{"formula": "MgCdZnTe3(11-20) slab", "sg": "P3m1, #156", "case": "t_film = 6.8 Å", "xc": "PBEsol+D3", "electron affinity χ [eV]": 3.62}
{"formula": "TiSSe", "sg": "P63mc, #186", "case": "isolated sheet, 3 ML", "xc": "GGA-PBE", "remark": "doubtful", "electron affinity χ [eV]": 5.97}
{"formula": "2H-GaSb(10-10) slab", "case": "t_film = 3.8 Å", "xc": "GGA-PBEsol", "electron affinity χ [eV]": 3.80, "experimental value": "GaSb (F-43m): electron affinity = 4.06 eV (approximate value)"}
{"formula": "zinc-blende HgSe", "sg": "F-43m", "case": "(110) surface, 4.3 Å film", "xc": "SCAN", "electron affinity χ [eV]": 4.27}
{"formula": "AlN", "sg": "F-43m", "case": "(110) surface, 9.3 Å film", "xc": "PBE+D3", "electron affinity χ [eV]": 3.06, "experimental value": "AlN (phase not stated): electron affinity = 1.9 eV (clean surface, approximate)"}
{"formula": "Sn3CGe2(11-20) slab", "sg": "P3m1, #156", "case": "t_film = 8.1 Å", "xc": "GGA-PBEsol", "electron affinity χ [eV]": 4.27}
{"formula": "SbAs(11-20) slab", "sg": "R3m, #160", "case": "t_film = 10.1 Å", "xc": "LDA", "electron affinity χ [eV]": 4.57}
{"formula": "Ta2O5(010) slab", "sg": "Pmmn, #59", "case": "t_film = 19.7 Å", "xc": "GGA-PBE", "electron affinity χ [eV]": 4.53, "experimental value": "Ta2O5 (phase not stated): electron affinity = 3.2 eV"}
{"formula": "Hf4P2SeS3Cl2", "case": "sheet", "xc": "HSE06", "remark": "doubtful", "electron affinity χ [eV]": 4.93}
{"formula": "AlOCl", "sg": "Pmmn, #59", "case": "isolated sheet, 2 ML", "xc": "PBEsol+D3", "electron affinity χ [eV]": 1.94}
{"formula": "YIn2N3", "sg": "Immm", "case": "(010) surface, 9.6 Å film", "xc": "SCAN", "electron affinity χ [eV]": 3.39}
{"formula": "GeSiN2O(001) slab", "sg": "P21, #4", "case": "t_film = 19.2 Å", "xc": "GGA-PBE", "electron affinity χ [eV]": 3.66}
{"formula": "InGa2P3(10-10) slab", "sg": "P63mc, #186", "case": "t_film = 10.2 Å", "xc": "GGA-PBEsol", "electron affinity χ [eV]": 4.07}
{"formula": "ScAlO3(100) slab", "sg": "C2/m, #12", "case": "t_film = 10.6 Å", "xc": "r²SCAN", "electron affinity χ [eV]": 4.34}
{"formula": "In3P2As(11-20) slab", "sg": "P3m1, #156", "case": "t_film = 8.4 Å", "xc": "revTPSS", "electron affinity χ [eV]": 3.84}
{"formula": "ZnTe(110) slab", "sg": "F-43m, #216", "case": "t_film = 8.7 Å", "xc": "GGA-PBE", "electron affinity χ [eV]": 3.48, "experimental value": "ZnTe (zincblende, F-43m): electron affinity = 3.53 eV"}
{"formula": "Pb6S5Se", "sg": "C2/m", "case": "(100) surface, 6.4 Å film", "xc": "HSE06", "electron affinity χ [eV]": 4.13}
{"formula": "4H-CdI2", "case": "isolated sheet, 2 ML", "xc": "PBE+D3(BJ)", "electron affinity χ [eV]": 3.93}
{"formula": "LaYSb2(11-20) slab", "sg": "R-3m, #166", "case": "t_film = 4.5 Å", "xc": "GGA-PBEsol", "electron affinity χ [eV]": 3.37}
{"formula": "ordered InP0.5As0.5(11-20) slab", "sg": "P3m1, #156", "case": "t_film = 8.4 Å", "xc": "optB88-vdW", "electron affinity χ [eV]": 4.12}
{"formula": "Cd2MgSe3(100) slab", "sg": "I-4m2, #119", "case": "t_film = 6.4 Å", "xc": "LDA", "electron affinity χ [eV]": 4.13}
{"formula": "PbF2(001) slab", "sg": "P41212, #92", "case": "t_film = 8.0 Å", "xc": "GGA-PBEsol", "electron affinity χ [eV]": 2.02}
{"formula": "Ge2SSe", "sg": "Pmc21", "case": "sheet, 1 layer", "xc": "rVV10", "electron affinity χ [eV]": 3.43}
{"formula": "Ga2AlN3(11-20) slab", "sg": "P3m1, #156", "case": "t_film = 8.0 Å", "xc": "r²SCAN+rVV10", "electron affinity χ [eV]": 3.90}
{"formula": "CdHg4ZnSe6", "sg": "Cm", "case": "(010) surface, 19.2 Å film", "xc": "GGA-PBEsol", "electron affinity χ [eV]": 5.13}
{"formula": "GeSi5", "sg": "P3m1", "case": "(11-20) surface, 7.8 Å film, hydrogen-capped", "xc": "AM05", "electron affinity χ [eV]": 3.45}
{"formula": "ordered W0.5Mo0.5S0.5Te1.5", "sg": "C2/m, #12", "case": "isolated sheet, 2 ML", "xc": "LDA", "electron affinity χ [eV]": 4.33}
{"formula": "ordered AlP0.5As0.5(11-20) slab", "sg": "R3m, #160", "case": "t_film = 3.9 Å", "xc": "LDA", "electron affinity χ [eV]": 3.94}
{"formula": "Pt3SSe5", "case": "sheet", "xc": "GGA-PBE", "remark": "doubtful", "electron affinity χ [eV]": 4.14}
{"formula": "alpha-cristobalite SiO2", "sg": "P41212", "case": "(001) surface, 8.9 Å film", "xc": "HSEsol", "electron affinity χ [eV]": 4.11, "experimental value": "SiO2 (amorphous): electron affinity = 0.9 eV (298 K)"}
{"formula": "ordered Sc0.5In0.5N(001) slab", "sg": "I41/amd, #141", "case": "t_film = 4.5 Å", "xc": "GGA-PBEsol", "electron affinity χ [eV]": 3.84}
{"formula": "gray As", "sg": "R-3m", "case": "sheet, 2 layers", "xc": "HSE06", "electron affinity χ [eV]": 3.89}